Calculated properties

crystal  symmetry  theory  result
NaAgPuCl6  P-31c  r2SCAN+U  nearest neighbours (Pu–Cl) 2.62 Å; nearest neighbours (Ag–Cl) 2.76 Å; nearest neighbours (Na–Cl) 2.78 Å
orthorhombic GaPd2Ca6  Immm, No. 71  r²SCAN  nearest neighbours (Pd–Pd) 2.83 Å; nearest neighbours (Ca–Pd) 2.90 Å; nearest neighbours (Pd–Ga) 2.95 Å; nearest neighbours (Ca–Ga) 3.25 Å
cubic Al4TiSc  F-43m, No. 216  r²SCAN  nearest neighbours (Al–Al) 2.62 Å; nearest neighbours (Sc–Al) 3.07 Å; nearest neighbours (Ti–Al) 3.07 Å
trigonal Ga2Pt2MgSr  P-3m1, No. 164  r²SCAN  nearest neighbours (Pt–Ga) 2.53 Å; nearest neighbours (Mg–Pt) 2.86 Å; nearest neighbours (Sr–Ga) 3.40 Å
triclinic FeZnP2O7  P-1, No. 2  r2SCAN+U  nearest neighbours (P–O) 1.50 Å; nearest neighbours (Fe–O) 1.94 Å; nearest neighbours (Zn–O) 1.97 Å
monoclinic Ni5La2B4  C2/m, No. 12  r²SCAN  nearest neighbours (B–B) 1.68 Å; nearest neighbours (Ni–B) 2.02 Å; nearest neighbours (La–B) 2.89 Å
monoclinic C6H6S6  P21/c, No. 14  r2SCAN+rVV10  nearest neighbours (C–H) 1.09 Å; nearest neighbours (C–S) 1.73 Å
tetragonal Ir3MnLa2P4  P-4m2, No. 115  r²SCAN  nearest neighbours (Ir–P) 2.36 Å; nearest neighbours (Mn–P) 2.49 Å; nearest neighbours (La–P) 3.14 Å
rhombohedral U3CeRb2O12  R-3m, No. 166  r²SCAN  nearest neighbours (U–O) 2.01 Å; nearest neighbours (Ce–O) 2.24 Å; nearest neighbours (Rb–O) 3.10 Å
monoclinic TcI3Cl  C2/m, No. 12  r2SCAN+rVV10  nearest neighbours (Tc–Cl) 2.33 Å; nearest neighbours (Tc–I) 2.67 Å
C9H10O4  P1  r2SCAN+rVV10  nearest neighbours (H–O) 0.98 Å; nearest neighbours (C–H) 1.08 Å; nearest neighbours (C–O) 1.23 Å; nearest neighbours (C–C) 1.38 Å
KNa3TiO4  P-1  r²SCAN  nearest neighbours (Ti–O) 1.82 Å; nearest neighbours (Na–O) 2.21 Å; nearest neighbours (K–O) 2.83 Å
beta-tin(II) diphosphate  P-1, No. 2  r²SCAN  nearest neighbours (P–O) 1.50 Å; nearest neighbours (Sn–O) 2.12 Å
tetragonal Np3Rb4O10  I4/mmm, No. 139  r2SCAN+U  nearest neighbours (Np–O) 1.91 Å; nearest neighbours (Rb–O) 2.92 Å
tetragonal ReZr2  P42/mnm, No. 136  r²SCAN  nearest neighbours (Re–Re) 2.59 Å; nearest neighbours (Zr–Zr) 2.73 Å
orthorhombic CrCs5Cl8  Cmmm, No. 65  r2SCAN+U+rVV10  nearest neighbours (Cr–Cl) 2.38 Å; nearest neighbours (Cs–Cl) 3.39 Å